DFT-r2SCAN run on Cl7 Se1 V3 in P3m1, No. 156 finished: density = 3.09 g/cm³, energy above competing phases = 21 meV/atom, cohesive energy = 3.85 eV/atom
DFT-r2SCAN run on Hf2 Ir1 N1 Zr1 in Cmcm, No. 63 finished: density = 13.19 g/cm³, energy above competing phases = 9 meV/atom, cohesive energy = 7.40 eV/atom, states at Fermi level = 0.43 per eV per atom
DFT-r2SCAN run on Ag2 Hg1 S1 Se3 Si1 in P1, No. 1 finished: density = 6.01 g/cm³, energy above competing phases = 24 meV/atom, cohesive energy = 3.03 eV/atom
DFT-r2SCAN run on Ca1 Pd1 Sn1 in Pnma, No. 62 finished: density = 6.48 g/cm³, energy above competing phases = -43 meV/atom, cohesive energy = 3.98 eV/atom, states at Fermi level = 0.38 per eV per atom
DFT-r2SCAN run on moganite (SiO₂) finished: density = 2.63 g/cm³, energy above competing phases = -388 meV/atom, cohesive energy = 6.47 eV/atom [lab value: SiO2 (crystalline silica): density = 2.66 g/cm³; SiO2 (α-quartz, P3121): cohesive energy = 1857 kJ/mol (298 K, atomisation enthalpy at 25 °C)]
DFT-r2SCAN run on Hf1 Ru48 W15 in Fmm2, No. 42 finished: density = 14.32 g/cm³, energy above competing phases = 21 meV/atom, cohesive energy = 6.75 eV/atom, states at Fermi level = 1.07 per eV per atom
DFT-r2SCAN run on Co11RhGa24 in I4/mmm finished: density = 7.55 g/cm³, energy above competing phases = 10 meV/atom, cohesive energy = 3.71 eV/atom, states at Fermi level = 0.49 per eV per atom
r2SCAN+U run on Hf1 O6 V2 in Pbcn, No. 60 finished: density = 6.88 g/cm³, energy above competing phases = 19 meV/atom
DFT-r2SCAN run on Nb1 Sn1 Zr1 in I4/mmm, No. 139 finished: density = 7.89 g/cm³, energy above competing phases = -10 meV/atom, cohesive energy = 5.59 eV/atom, states at Fermi level = 0.50 per eV per atom
DFT-r2SCAN run on Ba1 Nb2 O11 P2 in R3̄m, No. 166 finished: density = 3.95 g/cm³, energy above competing phases = 4 meV/atom, cohesive energy = 6.16 eV/atom
DFT-r2SCAN run on Al3 Ti2 in P4/m, No. 83 finished: density = 3.69 g/cm³, energy above competing phases = 1 meV/atom, cohesive energy = 4.49 eV/atom, states at Fermi level = 0.59 per eV per atom
DFT-r2SCAN run on Mn3 Si2 V3 in R32, No. 155, ISPIN = 1 finished: density = 6.75 g/cm³, cohesive energy = 4.52 eV/atom, states at Fermi level = 0.60 per eV per atom
DFT-r2SCAN run on Co3 Mn2 Si1 in P6₃/mmc, No. 194 finished: density = 7.16 g/cm³, energy above competing phases = 120 meV/atom, cohesive energy = 4.49 eV/atom, states at Fermi level = 0.56 per eV per atom
r2SCAN+D4 run on GeSiS3 in P21/c finished: density = 2.79 g/cm³, energy above competing phases = 23 meV/atom
r2SCAN+rVV10 run on NpRhGa5 in P4/mmm finished: density = 9.15 g/cm³, energy above competing phases = -25 meV/atom, cohesive energy = 4.26 eV/atom, states at Fermi level = 0.35 per eV per atom
DFT-r2SCAN run on N5 Sc4 Ti1 in I4/mmm, No. 139 finished: density = 4.52 g/cm³, energy above competing phases = 15 meV/atom, cohesive energy = 6.60 eV/atom, states at Fermi level = 0.15 per eV per atom
DFT-r2SCAN run on full-Heusler ScPd₂Sn finished: density = 8.94 g/cm³, energy above competing phases = -36 meV/atom, cohesive energy = 4.76 eV/atom, states at Fermi level = 0.42 per eV per atom
r2SCAN+rVV10 run on Al1 Ca2 Cu1 in Fm3̄m, No. 225 finished: density = 2.96 g/cm³, energy above competing phases = 176 meV/atom, cohesive energy = 3.12 eV/atom, states at Fermi level = 0.63 per eV per atom
DFT-r2SCAN run on Ag1 La1 O1 Se1 in P4/nmm, No. 129 finished: density = 7.07 g/cm³, energy above competing phases = -45 meV/atom, cohesive energy = 5.26 eV/atom
r2SCAN+rVV10 run on B1 Na3 S3 in C2/c, No. 15 finished: density = 2.09 g/cm³, energy above competing phases = -67 meV/atom, cohesive energy = 3.83 eV/atom
DFT-r2SCAN run on B1 TmSb finished: density = 8.46 g/cm³, energy above competing phases = -316 meV/atom, states at Fermi level = 0.11 per eV per atom
r2SCAN+rVV10 run on AlTi7N8 in Fm-3m finished: density = 5.29 g/cm³, energy above competing phases = 69 meV/atom, cohesive energy = 6.69 eV/atom, states at Fermi level = 0.41 per eV per atom
DFT-PBEsol run on Fe4 Mg1 Nb1 in F4̄3m, No. 216 finished: density = 7.48 g/cm³, energy above competing phases = 4 meV/atom, states at Fermi level = 0.66 per eV per atom
DFT-r2SCAN run on Cu1 Ga1 S1 Te1 in Cc, No. 9 finished: density = 5.38 g/cm³, energy above competing phases = 40 meV/atom, cohesive energy = 3.48 eV/atom